β-Si₃N₄(0001) with F and NH coverages of 6.0 and 6.0 nm⁻², etch step (*N)SiF3 + HF(g) + H2O(g) → *NH + H2O(g) + SiF4(g) (HF breaking the last Si-N back bond, with H2O as the proton's relay; once the site has reacted with 2 HF), computational cell spanning 1.50 nm² in the surface plane by r2SCAN+rVV10 -> shift in the out-of-plane dipole per cell relative to the pre-step surface (positive toward vacuum, after reaction and loss of any volatile product) 0.26 e Å